Simulation summary

crystal & space group & system & method & remark & result \\
\hline
polar orthorhombic (Pca21) HfO2 with Gd on 12.5% of the cation sites and compensating vacancies on 3.12% of the O sites & - & (001) film at 0% biaxial strain, one quasi-random Hf28Gd4O62 cell, uniform polarization reversal through the tetragonal structure & PBEsol & the same calculation in r2SCAN+rVV10 missed its lab check; real films switch at far lower fields & intrinsic coercive field from max. dE/dP along the path, forward switching 9.4 MV/cm; homogeneous-switching coercive field from the path's steepest slope, backward 2.2 MV/cm \\
HfF4(100) & - & reaction Hf* + 4 F* + 3 Hacnac(g) → Hf vacancy + HfF(acnac)3(g) + 3 HF(g) (acnac = 4-iminopent-2-en-2-olate) at a top Hf atom (originally bonded to 6 F), 1.52 nm² surface cell & HSE06-D3(BJ)//r2SCAN+rVV10 & r2SCAN+rVV10 missed its lab check on which materials etch & overall reaction energy, normalized per atom removed 3.48 eV \\
Mg1 O1 & - & Sc–Sc complex (Sc_Mg–Sc_Mg), charge 0, spin 1, about D2h symmetry, nucleus: Mg with 6 O at 2.08 to 2.15 Å, 2.95 Å from the atom with the most spin, mean of 4 alike & DD-PBE0 on HSE06 geometries & the isotropic part lacks core polarization & isotropic HFCC of magnesium-25 -0.06 MHz; axial component b of the ²⁵Mg hyperfine tensor (A_∥ = A_iso + 2b) -0.24 MHz \\
wurtzite GaN & P63mc & Cd on Ga's site next to Cd on Ga's site, in its lowest form at each charge & HSE06 & not checked against measurements & formation energy relative to the unstrained crystal at -1.5% hydrostatic volume strain, charge -1, Fermi energy at the valence band edge 320 meV; formation energy relative to the unstrained crystal at +1.5% hydrostatic volume strain, charge -1, Fermi energy at the valence band edge -314 meV; formation energy at -2% (001) biaxial strain relative to the unstrained crystal, charge state -1, Fermi level at the valence band maximum 630 meV; formation energy at +2% (001) biaxial strain relative to the unstrained crystal, charge state -1, Fermi level at the valence band maximum -820 meV; ΔE_form (-1% strain, uniaxial stress ∥ [100], q = -1, E_F at VBM, most stable orientation) 66 meV; ΔE_form (+1% strain, uniaxial stress ∥ [100], q = -1, E_F at VBM, most stable orientation) -160 meV \\